Calculated properties

At the the Bethe-Salpeter equation for an X-ray absorption spectrum (on r²SCAN's bands) level, PSY in Pnma, No. 62 shows a P K-edge XANES first-peak cross section (BSE) of 0.34 Mb.
According to the Bethe-Salpeter equation for an X-ray absorption spectrum (on r²SCAN's bands), beta-P₄Ru (remark: at one of P's 6 sites) has a P K-edge XANES first-peak cross section (BSE) of 0.40 Mb.
At the the Bethe-Salpeter equation for an X-ray absorption spectrum (on r²SCAN's bands) level, K3Cu3P2 in R-3m shows a P K-edge XANES first-peak cross section (BSE) of 0.23 Mb.
At the the Bethe-Salpeter equation for an X-ray absorption spectrum (on r²SCAN's bands) level, marcasite-type FeP₂ shows a P K-edge XANES first-peak cross section (BSE) of 0.36 Mb.